Computed values

BaPdTe₂ [#63] was studied in DFT (r2SCAN), where its E_form equals -1.14 eV atom⁻¹.
Lu₂O₂Te [#11] was studied in DFT (PBEsol), where its E_form equals -2.94 eV atom⁻¹.
Within r2SCAN+rVV10, Rh3SnBi [P-6m2] is found to have an E_form of -0.18 eV atom⁻¹.
NaY2Al7C7 [P-3m1] was studied in DFT (r2SCAN), where its E_form equals -0.35 eV atom⁻¹.
Within r2SCAN+rVV10, CsTh2I5 [P1] is found to have an E_form of -1.33 eV atom⁻¹.
Hf₃Co₄Be₇Si [#225] was studied in DFT (r2SCAN), where its E_form equals -0.35 eV atom⁻¹.
Within r2SCAN+rVV10, K₄Na₄Tl₃InAl₄F₂₄ [#111] is found to have an E_form of -3.25 eV atom⁻¹.
Within r2SCAN+D4, Au [#63] is found to have an E_form of 0.02 eV atom⁻¹.
Within DFT (r2SCAN), Ga₂SeO₆ [#136] is found to have an E_form of -1.37 eV atom⁻¹.
Within r2SCAN+rVV10, Be2GaAlSbAsTe2 [P21] is found to have an E_form of -0.39 eV atom⁻¹.
Within DFT (r2SCAN), Ru5Al7Si [I4mm] is found to have an E_form of -0.73 eV atom⁻¹.
Within DFT (r2SCAN), Zr₅Si₂B₄N₂ [#164] (no spin) is found to have an E_form of -1.11 eV atom⁻¹.
Within r2SCAN+rVV10, Cs₃SbO₃ [#198] is found to have an E_form of -1.71 eV atom⁻¹.
Zr₂Be₄H₃ [#6] was studied in DFT (r2SCAN), where its E_form equals -0.33 eV atom⁻¹.
Within DFT (r2SCAN), Ti₇MoN₈ [#225] is found to have an E_form of -1.74 eV atom⁻¹.
Within DFT (PBEsol), Ti₆GaC₅Sb [#156] is found to have an E_form of -0.80 eV atom⁻¹.